Computed values

formula & case & method & remark & result \\
\hline
gaseous As(CF3) & name: (trifluoromethyl)arsenic & ωB97M-V//ωB97X-D3(BJ) & not checked against measurements & vertical ionisation energy (VIE) 9.89 eV; adiabatic ionization energy (rearranged cation) 8.55 eV; EA_v 1.64 eV; adiabatic electron affinity (EA_a) 1.77 eV; vertical electron detachment energy of the anion 1.86 eV \\
clean (100) facet of the cubic polymorph of TaN (distorted structure) & surface Ta atom (bonded to 5 N, and to In of the adsorbate; 0.6 Å below the adsorbate-free surface's top heavy atom) beside reacted InMe3 (split into CH3In (on Ta) and 2 × CH3 (on Ta)), coverage 0.65 per nm² & RPBE ΔSCF on r2SCAN+rVV10 geometries & its lab check passed, but had no case like this; the thin slab distorts; the surface is metastable, as it has a lower form; the slab is probably too thin, so it may be 0.4 eV off; its calibration, in a metal, may not carry over; other products may be lower & binding energy E$_b$ of the tantalum 4f7/2 level with respect to the Fermi energy after calibration to one experimental line 23.63 eV \\
aqueous-phase [Pb(C$_6$H$_5$N$_3$)(H$_2$O)$_4$]2+ & roughly square pyramidal, singlet, ligand bound by 1 ring N, protonated at ring N; ligand, in any protonation state: benzotriazole & ωB97M-V/SMD//B3LYP-D4 with no outer waters & - & q$_{IAO}$(Pb) 1.35 e; intrinsic atomic orbital charge on the benzotriazole ligand 0.21 e; average IAO charge per water ligand 0.11 e; most positive H atomic charge (IAO) 0.430 e \\
t-Hf$_{0.5}$Zr$_{0.5}$O$_2$ (112) slab in vacuum (P42/nmc, 4 cation layers) & indexed on a 3.6 × 3.6 × 5.2 Å cell, Hf and Zr in alternate planes, bare & r2SCAN+rVV10 & not checked against measurements; the film left that phase as it relaxed, and what it became depends on the search & slab energy in excess of the bulk crystal divided by the total area of both surfaces 1.706 J m⁻²; total energy relative to the bulk m-phase (P21/c) 1071.1 meV per cation; size of the vacuum-level shift from one face to the other 0.00 eV \\
reaction Ir(acac)(CO)2* + H* → Ir(CO)2* + Hacac* on Ir(211) & Hacac: acetylacetone (enol), acac: acetylacetonate & r2SCAN+rVV10//rev-vdW-DF2 & the same calculation in rev-vdW-DF2 missed its lab check & ΔE‡ from the separately adsorbed reactants 2.19 eV \\
splitting of chemisorbed CHC into adsorbed C2 and a hydrogen adatom on Si-terminated MoSi$_2$(112) with the tetragonal structure & - & rev-vdW-DF2 & this method missed its lab check & transition-state energy relative to the adsorbed reactant 2.07 eV \\
amorphous InGaZnO_x (In/Ga/Zn molar ratio 4/2/3) & O atom (bonded to 2 In and 2 Zn at 1.93 to 2.24 Å), defect-free, quenched sample 1 & r2SCAN meta-GGA & such values missed their lab check; a learned potential made the glass & C_Q (e²qQ/h) of ¹⁷O -2.02 MHz; asymmetry parameter η of the electric field gradient tensor 0.59 \\
hafnon (hafnium orthosilicate) & $\mathrm{Zn_{i}}$ & r2SCAN meta-GGA & this charge state isn't settled & zinc Bader net charge at a total defect charge of -4 0.50 e \\